Computed values

Calculations on Zr2Be17 (R-3m) (r2SCAN structure) with LAK yield an average Fermi velocity of 6.73 ×10⁵ m/s.
With harmonic transition-state theory on r²SCAN+rVV10//rev-vdW-DF2, we obtain for the reaction Ni(iPr-dad)* + O* → Ni(CH3CH(CH3)NCHCHNC(CH3)CH3)* + OH* on Ni(111) (iPr-dad: 1,4-diisopropyl-1,4-diazabutadiene) (remark: the same calculation in rev-vdW-DF2 missed its lab check on barriers) a log10 of the site-normalized forward rate constant in s⁻¹ at unit coverages, 200 °C of 6.9, a log10 of the site-normalized forward rate constant in s⁻¹ at unit coverages, 300 °C of 8.0, a log10 of the site-normalized forward rate constant in s⁻¹ at unit coverages, 400 °C of 8.8 and a log10 of the reverse reaction rate per site in s⁻¹ at unit coverages and 300 °C of 5.3.